MgN₂Zr [No. 62], Cu at the Mg position (Cu_{Mg}), substitution level 1/8 by SCAN+rVV10 -> calculated electronic gap between occupied and empty levels 0.841 eV
BrClGe [No. 31], Sb at the Ge position (Sb_{Ge}), substitution level 1/8 by HSE -> calculated electronic gap between occupied and empty levels 0.987 eV, total spin moment m_s of the cell 1 Bohr magnetons, maximum local spin moment 0.466 Bohr magnetons
BFN [No. 225], Ta at the Nb position (Ta_{Nb}), substitution level 1/4 by N12 (remark: not the ground state) -> calculated electronic gap between occupied and empty levels 0.000 eV
Cd₂HgSe₂Te [No. 44], Bi at the Te position (Bi_{Te}), substitution level 1/5 by r²SCAN -> calculated electronic gap between occupied and empty levels 0.000 eV
OsTlO3 [R-3] by HSE (remark: doubtful: the cells may be in different spin or electronic states, so their differences needn't come from the stated change) -> calculated electronic gap between occupied and empty levels 0.274 eV
BaAu2GeTe4 [I222], Sn substituting for Ge, 1 in 4 by PBE0 -> calculated electronic gap between occupied and empty levels 1.104 eV
ordered Cd₀.₁₂₅Hg₀.₈₇₅S₀.₃₇₅Te₀.₆₂₅ [No. 1] by GGA-PBEsol -> calculated electronic gap between occupied and empty levels 0.000 eV
Ge₃SiSn₂ [No. 1], neutral Sn vacancy (V_{Sn}) (next to 3 Ge and 1 Sn), 24-site supercell by HSE -> calculated electronic gap between occupied and empty levels 0.000 eV
In2Ga5Sb7 [Cm], Si substituting for Sb (site 3 of 7), 1 in 21 by r²SCAN -> calculated electronic gap between occupied and empty levels 0.000 eV
Al₄GaIn₂P₇ [No. 44], Pb at the In position (Pb_{In}), substitution level 1/4 by r²SCAN -> calculated electronic gap between occupied and empty levels 0.000 eV
Hf2TiS5Se, Sb substituting for Hf (next to 6 S) in a sheet, 25% Sb by sX-LDA -> calculated electronic gap between occupied and empty levels 0.000 eV
niobium arsenide [No. 109] by PBE0 -> calculated electronic gap between occupied and empty levels 0.128 eV
Ba₆Ni₅O₁₅ [No. 155], Ag at the Ni position (Ag_{Ni}) (site 2 of 3), substitution level 1/5 by PBE0 -> calculated electronic gap between occupied and empty levels 2.504 eV, total spin moment m_s of the cell 5 Bohr magnetons, maximum local spin moment 1.937 Bohr magnetons
Ba₃Fe₂MgO₉ [No. 164], neutral Ba vacancy (V_{Ba}) (site 2 of 2), 30-site supercell by HSE -> calculated electronic gap between occupied and empty levels 0.000 eV, maximum local spin moment 2.631 Bohr magnetons
AlGa₂In₃N₆ [No. 146], O at the N position (O_{N}) (site 1 of 4), 8.33% O-doped by GGA-PBEsol -> calculated electronic gap between occupied and empty levels 0.000 eV
Ga7AlAs8 [R3] by HSE -> calculated electronic gap between occupied and empty levels 0.187 eV
Al₅NP₄ [No. 82], neutral Al vacancy (V_{Al}) (next to 4 P), 30-site supercell by BLYP+D3 -> calculated electronic gap between occupied and empty levels 0.255 eV
Mo₃SeTe₇V [No. 156], As at the Te position (As_{Te}) (site 6 of 7), substitution level 1/21 by HSE (remark: doubtful: the moment doesn't fit the electron count, so bands are partly filled on this k-mesh) -> calculated electronic gap between occupied and empty levels 0.000 eV, total spin moment m_s of the cell 3.5 Bohr magnetons, maximum local spin moment 1.570 Bohr magnetons
ordered Ta₀.₅Nb₀.₅As [No. 44], -2.4% (001) epitaxial strain, {001} in tetragonal indexing by HSE -> calculated electronic gap between occupied and empty levels 0.000 eV
CdHg₃S₆Zn₂ [No. 156], Al at the Zn position (Al_{Zn}) (site 1 of 2), 25% Al-doped by HSE -> calculated electronic gap between occupied and empty levels 0.000 eV
Sb₄Te₃ [No. 166], Cd at the Sb position (Cd_{Sb}) (3-fold site), substitution level 1/16 by HSE -> calculated electronic gap between occupied and empty levels 0.000 eV
Cd₇SSe₂Te₄ [No. 8], neutral Cd vacancy (V_{Cd}) (site 4 of 7), 28-site supercell by SCAN0 -> calculated electronic gap between occupied and empty levels 0.000 eV
potassium hexachloromanganate(IV) [No. 225], F at the Cl position (F_{Cl}), substitution level 1/24 by RS-DDH -> calculated electronic gap between occupied and empty levels 2.662 eV, total spin moment m_s of the cell 12 Bohr magnetons, maximum local spin moment 3.290 Bohr magnetons
AgCuF₆ [No. 149], neutral F vacancy (V_{F}), 24-site supercell by r2SCAN+D4 -> calculated electronic gap between occupied and empty levels 0.000 eV
ordered Ge₀.₇₅Si₀.₂₅ [No. 160], P at the Ge position (P_{Ge}) (site 1 of 6), substitution level 1/24 by GGA-PBEsol -> calculated electronic gap between occupied and empty levels 0.000 eV
ZnBr2, neutral Zn vacancy in a sheet, 36-atom cell by HISS -> calculated electronic gap between occupied and empty levels 2.429 eV
ordered GaP₀.₁₂₅As₀.₇₅Sb₀.₁₂₅ [No. 8], Ge at the As position (Ge_{As}) (site 4 of 6), 16.7% Ge-doped by TM -> calculated electronic gap between occupied and empty levels 0.000 eV
Cl₂F₂PdRb₂ [No. 25], Cs at the Rb position (Cs_{Rb}) (site 2 of 2), substitution level 1/8 by HSE -> calculated electronic gap between occupied and empty levels 3.538 eV
Fe₂HfO₉Sr₃ [No. 164], Ru at the Fe position (Ru_{Fe}), substitution level 1/6 by HSE (remark: doubtful: the cells may differ in a second way, such as a distortion that only some of them made, so their differences needn't come from the stated change) -> calculated electronic gap between occupied and empty levels 1.127 eV, maximum local spin moment 4.035 Bohr magnetons
Al₂Ga₃In₂Sb₇ [No. 44], neutral Al self-interstitial (Alᵢ), 28-site supercell by mTASK -> calculated electronic gap between occupied and empty levels 0.000 eV
Ge₅Sn [No. 186], Al at the Ge position (Al_{Ge}) (site 3 of 5), substitution level 1/40 by WC -> calculated electronic gap between occupied and empty levels 0.000 eV
davemaoite (calcium metasilicate) [No. 221], Rh at the Ca position (Rh_{Ca}), substitution level 1/8 by HISS -> calculated electronic gap between occupied and empty levels 4.074 eV, total spin moment m_s of the cell 3 Bohr magnetons, maximum local spin moment 2.457 Bohr magnetons